Calculated properties

RhCoNiAl3 (space group #156), aluminum-site indium (InAl) (next to 6 Al, 3 Co, 2 Ni and 3 Rh), dopant: In, 11.1%
functional: HSE06
density of states within about 0.4 eV of the Fermi energy: 0.214 states/eV per atom
spin polarization near the Fermi level: 23.26 %
total magnetization of the cell: 5.582 μB
largest atomic spin magnetic moment: 1.628 μB

ZrHf2S (space group Cmcm)
functional: PBEsol
cell volume per atom: 18.4 A^3/atom

Ir2CoAl, thin film exposing the (11-20) face, slab thickness of about 8 Å
functional: LDA
density of states within about 0.2 eV of the Fermi energy: 1.204 states/eV per atom
spin polarization near the Fermi level: -16.97 %
largest atomic spin magnetic moment: 1.235 μB

Sr3Sc2O6 (space group #139), strontium-site potassium (KSr) (8-fold site), 1/9 substitution
functional: r2SCAN
remark: doubtful: the moment doesn't fit the electron count, so bands are partly filled on this k-mesh
total magnetization of the cell: 0.878 μB
largest atomic spin magnetic moment: 0.078 μB